Crystal  Symmetry  Case  Functional  Remark  net magnetization [μ_B/atom]
trigonal Sr2GeMnO6  P-3m1, no. 164  at 4.5 GPa  PBEsol0  not the ground state  0.3
tetragonal MnGa2Se4  I-42m, no. 121  -  PBE  not the ground state  0.7
tetragonal Cu4GaNbO8  I-4m2, no. 119  -  LDA  doubtful: the run may have ended in a false, metastable or unconverged electronic or spin state  0.0
Co2NiAs  I-4  -  PBE  -  0.3